DFT results

compound, symmetry, case, theory, ionization energy [eV]
In3SnCl5, Pc, (010) surface, r²SCAN+rVV10, 5.38
orthorhombic lanthanum indate, -, (121) facet, r²SCAN+rVV10, 6.05
rhombohedral LaGaO3, R-3c, (10-14) surface, r2SCAN meta-GGA, 6.43
IrCoK2S4, P2/m, "(111) facet, spin polarisation off", r²SCAN+rVV10, 3.75
KZnAs, P4/nmm, (001) surface, r²SCAN+rVV10, 1.61
CuNa2KO2, I4mm, (100) facet, r²SCAN+rVV10, 2.91
Be3N2, P63/mmc, (10-10) surface, r²SCAN+rVV10, 5.18
magnesium sulfate, R-3c, (10-14) facet, r2SCAN meta-GGA, 7.76
cubic aluminum fluoride, -, (211) facet, r²SCAN+rVV10, 10.36
NaInSi2O6, C2/c, (11-1) surface, r²SCAN+rVV10, 6.53
RaSeS, Fmmm, (011) surface, r²SCAN+rVV10, 3.98
YCl3, Cmcm, (010) surface, r²SCAN+D4, 7.91
rubidium oxide, P-3m1, (0001) facet, r²SCAN+rVV10, 1.43
vacancy-ordered double perovskite cesium hexachlorostannate, -, (111) facet, r²SCAN+rVV10, 7.11
MgLiCl3, P-31m, (0001) facet, r²SCAN+rVV10, 7.27
alpha-SrCN2, Pnma, (100) surface, r²SCAN+rVV10, 4.88
ReTaO6, C2/m, (001) facet, r²SCAN+rVV10, 7.55
ThOS, P4/nmm, (001) surface, r2SCAN meta-GGA, 6.66
ZnPbLi2O4, I-4, (100) facet, r²SCAN+rVV10, 6.94
yttrium bromide, R-3, (0001) facet, r²SCAN+D4, 7.87
PdK2O2, Immm, (100) facet, r²SCAN+rVV10, 1.35
ScB6S4, R-3, (10-11) facet, r2SCAN meta-GGA, 5.64
Be2ZnO3, Cc, (010) facet, r2SCAN meta-GGA, 6.57
KAuS, Cmcm, (100) surface, r²SCAN+rVV10, 4.58
AcN, Fm-3m, (100) surface, r²SCAN+rVV10, 2.66
SnZn2S4, I-42m, (101) facet, r²SCAN+rVV10, 6.60
boron oxyfluoride, P2_1/c, (100) facet, r²SCAN+D4, 10.28
GaAlS3, P-3m1, (0001) surface, r²SCAN+D4, 7.63
Ga2BaSiTe6, I422, (100) facet, r²SCAN+rVV10, 5.28
lanthanum borate, Pnma, (101) facet, r²SCAN+rVV10, 5.73
tantalum oxynitride, Pca2_1, (010) facet, r2SCAN meta-GGA, 6.68
beryllium hydroxide, P-4m2, (001) facet, r²SCAN+rVV10, 3.72